Calculated properties

When the Si-Cd pair (SiGa–CdGa) in hexagonal gallium nitride (charge 0, C1 symmetry) is calculated with RPBE at r2SCAN's lattice (remark: the defect has a further local mode, which wasn't calculated), the average distance between the defect Si atom and 4 neighboring N atoms is 1.772 Å.